Q: What does PBEsol give for In2Ga4PSb5 in P3m1?
A: The E_form is -0.06 eV/atom.

Task: estimate the LDA result for the (10-10) MgYAl surface in P6_3/mmc (17.4 Å thick) (remark: doubtful: it includes the strain energy of another functional's geometry).
Answer: specific surface energy 1.59 J m-2

Task: estimate the r²SCAN result for Re_Mo in o-MAX TiMo2AlC2 (1 out of 16).
Answer: unit-cell parameter a 2.986 Å, unit cell dimension c 18.72 Å, ⟨dNN⟩ (dopant site, 3-fold coordination) 2.089 Å and per-atom volume change ΔV/V0 -0.239 %

Task: estimate the r²SCAN result for HfCo4Ge6 in I-42m.
Answer: computed energy band gap 0.00 eV

Task: estimate the HSE06 result for neutral V_Zr in Zr3Ni4Si2 in P31m (27-atom cell, μi = μi(pure element)) (remark: doubtful: it includes the strain energy of another functional's geometry).
Answer: formation energy E_f 4.05 eV

Task: estimate the PBEsol result for Nb substituting for Re in SrReO3 in C2/m (1 in 6).
Answer: net magnetic moment of the simulation cell (spin only) 2 μB and maximum local spin moment 0.550 μB

Q: What does r2SCAN+rVV10 give for a neutral Ni vacancy (next to 9 Co and 3 Ni) in Co13Ni3 in Amm2 (32-atom cell)?
A: The electronic DOS in a window of about ±0.4 eV centered on the Fermi energy is 0.814 states/eV per atom, the spin polarization around the Fermi energy is -68.06 %, the net magnetic moment of the simulation cell (spin only) is 50.43 μB and the maximum local spin moment is 1.946 μB.

Q: What does HSE06 give for Ge_O (site 1 of 2) in trirutile ZnTa2O6 (1 out of 24)?
A: The computed width of the largest electronic gap close to EF is 1.933 eV and the computed energy separation between the highest filled and lowest empty states is 1.368 eV.
In the lab, undoped ZnTa2O6 (Pbcn) shows a band gap of 4.36 eV.

Task: estimate the PBEsol result for the (110) surface of Hf4CN in I41md (10.7 Å film).
Answer: specific surface energy 2.79 J m-2

Q: What does GAM give for Zr substituting for Ti in CaTi2O4 in Cmcm (1 in 12) (remark: doubtful: it includes the strain energy of another functional's geometry)?
A: The substitution energy is -0.14 eV.

Task: estimate the vdW-DF-cx result for the (11-20) surface of Co2NiCu3 in P3m1 (4.9 Å film) (remark: doubtful: it includes the strain energy of another functional's geometry).
Answer: specific surface energy 2.75 J m-2

Q: What does PBEsol give for neutral V_Cd in PbCdSn2Te4 in P2/m (32-atom supercell)?
A: The computed energy separation between the highest filled and lowest empty states is 0.000 eV.